DFT results

NbCrGe (P-62m, #189) was studied in DFT (PBEsol), where its formation enthalpy equals -0.33 eV atom⁻¹.

Fe5Ga3Ge2 (P4/mmm, #123) was studied in DFT (r2SCAN), where its cell volume per atom equals 13.4 Å^3/atom.